DFT results

Task: estimate the r2SCAN result for InAl3P3Sb (Pmm2).
Answer: a-axis length 4.063 Å, b lattice parameter 4.066 Å and length of lattice vector c 11.51 Å

Q: What does r2SCAN give for In substituting for Al in V3Al (Pm-3n) (1 in 8)?
A: The a-axis length is 4.805 Å, the average of the 12 shortest interatomic distances from the doping site is 2.785 Å and the ΔV_atom/V_atom is 1.434 %.

Task: estimate the r2SCAN result for Ag substituting for Ti in MoSi2-type Ti2Pd (I4/mmm) (1 in 18).
Answer: a-axis length 3.093 Å, length of lattice vector c 10.02 Å, average of the 14 shortest interatomic distances from the doping site 2.967 Å and ΔV_atom/V_atom 0.279 %

Q: What does r2SCAN give for an Ir-for-Ti substitution in L12 TiAl3 (11.1% Ir)?
A: The a-axis length is 3.949 Å, the average of the 12 shortest interatomic distances from the doping site is 2.735 Å and the ΔV_atom/V_atom is -0.506 %.

Q: What does r2SCAN give for VCoSi (R-3m)?
A: The a-axis length is 3.747 Å and the length of lattice vector c is 19.69 Å.

Task: estimate the r2SCAN result for LaAuBi (P6_3/mmc).
Answer: a-axis length 4.787 Å and length of lattice vector c 17.32 Å

Task: estimate the HSE06 result for Ag substituting for Cu in MgCu2SiS4 (Pmn21) (12.5% Ag).
Answer: a-axis length 7.586 Å, b lattice parameter 6.528 Å, length of lattice vector c 6.240 Å, average of the 4 shortest interatomic distances from the doping site 2.513 Å and ΔV_atom/V_atom 1.784 %

Task: estimate the r2SCAN result for a Pt-for-Au substitution (3-fold site) in Sr3Au4Al2 (C2/m) (1 in 12).
Answer: a-axis length 11.77 Å, b lattice parameter 4.526 Å, length of lattice vector c 9.057 Å, average of the 3 shortest interatomic distances from the doping site 2.493 Å and ΔV_atom/V_atom -0.714 %

Task: estimate the r2SCAN result for Sn substituting for Si (site 2 of 4) in RuSi4P4 (P1) (1 in 16).
Answer: a-axis length 4.968 Å, b lattice parameter 5.697 Å, length of lattice vector c 6.207 Å, average of the 4 shortest interatomic distances from the doping site 2.504 Å and ΔV_atom/V_atom 1.798 %

Task: estimate the r2SCAN result for a Mg-for-In substitution in In2Ga3As4Sb (F222) (1 in 6).
Answer: a-axis length 5.847 Å, b lattice parameter 5.851 Å, length of lattice vector c 30.34 Å, average of the 4 shortest interatomic distances from the doping site 2.655 Å and ΔV_atom/V_atom -0.767 %

Task: estimate the r2SCAN result for a S-for-As substitution (site 4 of 4) in Ga3Al2PAs4 (P1) (1 in 12).
Answer: a-axis length 3.967 Å, b lattice parameter 5.635 Å, length of lattice vector c 10.54 Å, average of the 4 shortest interatomic distances from the doping site 2.473 Å and ΔV_atom/V_atom -0.057 %

Task: estimate the r2SCAN result for a Sb-for-Mg substitution (site 1 of 2) in Mg3CdO4 (Pmn2_1) (1 in 12).
Answer: a-axis length 6.703 Å, b lattice parameter 5.968 Å, length of lattice vector c 5.295 Å, average of the 4 shortest interatomic distances from the doping site 2.177 Å and ΔV_atom/V_atom 3.407 %

Task: estimate the PBEsol result for a Se-for-Sb substitution in Al2AsSb (C2/m) (1 in 18).
Answer: a-axis length 6.571 Å, b lattice parameter 3.801 Å, length of lattice vector c 6.888 Å, average of the 6 shortest interatomic distances from the doping site 2.737 Å and ΔV_atom/V_atom -0.503 %

Q: What does r2SCAN give for a Mo-for-Cr substitution in CrRu3 (P-6m2) (1 in 9)?
A: The a-axis length is 2.682 Å, the length of lattice vector c is 8.455 Å, the average of the 12 shortest interatomic distances from the doping site is 2.682 Å and the ΔV_atom/V_atom is 0.838 %.

Task: estimate the r2SCAN result for a Pb-for-Ag substitution in PtAgCu5Al (R3m) (1 in 4).
Answer: a-axis length 4.183 Å, length of lattice vector c 21.11 Å, average of the 14 shortest interatomic distances from the doping site 2.861 Å and ΔV_atom/V_atom 2.175 %

Task: estimate the r2SCAN result for Ru substituting for Cu in Sr2CuO3 (Immm) (1 in 5).
Answer: a-axis length 3.519 Å, b lattice parameter 3.954 Å, length of lattice vector c 12.71 Å, average of the 4 shortest interatomic distances from the doping site 1.948 Å and ΔV_atom/V_atom 1.908 %

Task: estimate the r2SCAN result for In substituting for Mg in MgZnSn2As4 (I-4) (1 in 5).
Answer: a-axis length 5.984 Å, length of lattice vector c 11.95 Å, average of the 4 shortest interatomic distances from the doping site 2.652 Å and ΔV_atom/V_atom 1.105 %

Q: What does r2SCAN give for a Mg-for-Ag substitution in wurtz-stannite Ag2CdSiS4 (1 in 8)?
A: The a-axis length is 7.860 Å, the b lattice parameter is 6.960 Å, the length of lattice vector c is 6.585 Å, the average of the 4 shortest interatomic distances from the doping site is 2.482 Å and the ΔV_atom/V_atom is 1.221 %.

Q: What does r2SCAN give for Sn substituting for Al in Al6Ge5 (R-3c) (1 in 24)?
A: The a-axis length is 11.52 Å, the length of lattice vector c is 11.70 Å, the average of the 5 shortest interatomic distances from the doping site is 2.774 Å and the ΔV_atom/V_atom is 1.305 %.

Task: estimate the r2SCAN result for a P-for-Sn substitution in Ca2SnO4 (Pbam) (1 in 4).
Answer: a-axis length 5.685 Å, b lattice parameter 9.563 Å, length of lattice vector c 3.254 Å, average of the 6 shortest interatomic distances from the doping site 1.774 Å and ΔV_atom/V_atom -2.933 %

Q: What does r2SCAN give for SrGe2O5 (C2/c)?
A: The a-axis length is 6.701 Å, the b lattice parameter is 8.995 Å and the length of lattice vector c is 6.922 Å.

Task: estimate the HSE06 result for MgZnS2 (Pmc2_1).
Answer: a-axis length 3.920 Å, b lattice parameter 6.808 Å, length of lattice vector c 6.374 Å, density 3.002 g/cc, nearest-neighbor distance averaged over all atoms 2.373 Å and minimum interatomic distance 2.348 Å

Q: What does r²SCAN+rVV10 give for Ge substituting for S (2-fold site) in stibnite Sb2S3 (Pnma) (1 in 24)?
A: The a-axis length is 11.52 Å, the b lattice parameter is 3.857 Å, the length of lattice vector c is 11.31 Å, the average of the 2 shortest interatomic distances from the doping site is 2.536 Å and the ΔV_atom/V_atom is 1.738 %.

Task: estimate the r2SCAN result for a Si-for-Ga substitution in Ca2Ga2Al5 (P4/mmm) (1 in 8).
Answer: a-axis length 4.176 Å, length of lattice vector c 10.14 Å, average of the 5 shortest interatomic distances from the doping site 2.574 Å and ΔV_atom/V_atom -0.396 %